Calculated properties

formula, space group, system, theory, remark, energy of substitution [eV]
rhombohedral GaBSb₂, #160, "Sn on the Sb site (Sn_Sb) (next to 3 B and 1 Ga), substituted fraction x = 1/14", PBEsol, -, -0.26
Cd2TeSe, P-4m2, "V substituting for Cd, 1 in 16", PBE, -, 1.09
trigonal PtCuAl₃, #164, "Zn on the Al site (Zn_Al) (next to 6 Al, 1 Cu and 4 Pt), substituted fraction x = 1/18", PBEsol, doubtful: it includes the strain energy of another functional's geometry, 0.35
tetragonal ordered Si₀.₅Ge₀.₂₅Sn₀.₂₅, #115, "Ga on the Sn site (Ga_Sn), 1-in-8 doping, with +2% equibiaxial strain parallel to (001)", PBEsol, -, 0.07
tetragonal Pt₆GaBi, #123, "Hg on the Ga site (Hg_Ga), substituted fraction x = 1/4", MACE-MPA-0 (machine-learned potential), -, 1.85
monoclinic Sc₃B₅As₈, #6, "C on the As site (C_As) (site 8 of 8), substituted fraction x = 1/16", PBEsol, -, 2.03
InB3P2Sb2, R3m, "Sn substituting for In, 1 in 4", rVV10, doubtful: it includes the strain energy of another functional's geometry, 0.68
cristobalite-type BPO₄, -, "Cd on the B site (Cd_B), substituted fraction x = 1/5", optB88-vdW, doubtful: it includes the strain energy of another functional's geometry, 6.52
orthorhombic RuIrO₄, #65, "P on the O site (P_O) (next to 2 Ir and 1 Ru), biaxial ε∥ = -1.5% on (100) ≡ {110}_tet, doping level 1/16", SevenNet-0 (machine-learned potential), -, 3.24
trigonal ordered WS₁.₇₅Se₀.₂₅, #156, "Ta on the W site (Ta_W) (site 1 of 4), substituted fraction x = 1/16", PBE+D3(BJ), -, -0.72
orthorhombic Si₂CGe, #31, "Ga on the Si site (Ga_Si) (4-fold site), substituted fraction x = 1/16", PBE+D3(BJ), doubtful: it includes the strain energy of another functional's geometry, -0.47
rock-salt HfC, Fm-3m, "Si substituting for C, 1 in 27", r2SCAN+D3(BJ), -, 3.32
hexagonal ordered Ge₀.₇₅Si₀.₂₅, #186, "Al on the Ge site (Al_Ge) (next to 1 Ge and 3 Si), 1-in-24 doping, with -1.6% equibiaxial strain parallel to (0001)", PBEsol, -, 0.49
orthorhombic ZrP₂, #62, "vanadium on the Zr site, substituted fraction x = 1/8", PBE, -, 2.34
rhombohedral GeSc₂Se₂Te₂, #160, "P on the Se site (P_Se) (3-fold site), substituted fraction x = 1/8", r2SCAN, doubtful: it includes the strain energy of another functional's geometry, 1.70
Rb5CuSe3, P31m, "Sb substituting for Se, 1 in 9", PBE+D3(BJ), doubtful: it includes the strain energy of another functional's geometry, 2.57
orthorhombic ordered Sn₀.₅Si₀.₅O₂, #65, "Ga on the Sn site (Ga_Sn), biaxial ε∥ = +2% on (001) ≡ {001}_tet, doping level 1/4", MACE-MPA-0 (machine-learned potential), -, -0.18
InSb-I, -, "Sn on the In site (Sn_In), substituted fraction x = 1/16", r2SCAN, doubtful, 0.74
rhombohedral BiSbSe₂Te, #160, "P on the Te site (P_Te), substituted fraction x = 1/7", PET-OMat-S+D3(BJ) (machine-learned potential), -, 0.99
tetragonal BaSrHfZrO₆, #123, "La on the Zr site (La_Zr), substituted fraction x = 1/4", MACE-MPA-0+D3(BJ) (machine-learned potential), -, 3.62
trigonal In₃GaSe₂S₂, #156, "Al on the Ga site (Al_Ga), 1-in-4 doping, with -3% equibiaxial strain parallel to (0001)", PBE+D3(BJ), doubtful, -0.22
monoclinic AsSb₃STe₂Se₃, #8, "Ge on the Sb site (Ge_Sb) (next to 2 S, 2 Se and 1 Te), substituted fraction x = 1/9", PBEsol, -, 0.27
monoclinic SnSi₅C₆, #8, "Bi on the Sn site (Bi_Sn), substituted fraction x = 1/4", PBE+D3(BJ), doubtful: it includes the strain energy of another functional's geometry, 2.85
tetragonal LaZnPO, #129, "Al on the Zn site (Al_Zn), -2.4% biaxial strain in the (001) plane (indexed on the ordered cell), 1 in 8", SevenNet-l3i5 (machine-learned potential), -, -0.06
Ga4Te2SeS, P3m1, "Sb substituting for S, 1 in 4", LDA, doubtful: it includes the strain energy of another functional's geometry, 1.52
monoclinic Sn₃PtSe₈, #10, "Sb on the Sn site (Sb_Sn) (site 3 of 3), substituted fraction x = 1/6", PET-OMat-S (machine-learned potential), doubtful: it includes the strain energy of another functional's geometry, 0.64
monoclinic SnGe₃SSe₃, #6, "Ga on the Ge site (Ga_Ge) (next to 1 S and 2 Se), substituted fraction x = 1/12", r2SCAN+rVV10, -, 0.06
Ta3NbN4, Pmm2, "Zr substituting for Ta (site 2 of 3), 1 in 12", MACE-MPA-0 (machine-learned potential), -, -0.46
C, Fd-3m, "As substituting for C, 1 in 54", LDA, doubtful: it includes the strain energy of another functional's geometry, 10.25
monoclinic ordered Si₀.₅Ge₀.₅, #11, "Bi on the Ge site (Bi_Ge) (next to 3 Ge and 1 Si), biaxial ε∥ = -1.2% in (001) ({110} in cubic indices), 1/16 substitution", SevenNet-l3i5 (machine-learned potential), -, 1.12
tetragonal PtPdSi, #119, "Ag on the Pt site (Ag_Pt), substituted fraction x = 1/8", PBEsol, doubtful, 1.74
Si6GeSn5, P3m1, "Mg substituting for Sn (site 5 of 5), 1 in 15", rev-vdW-DF2, doubtful: it includes the strain energy of another functional's geometry, 0.91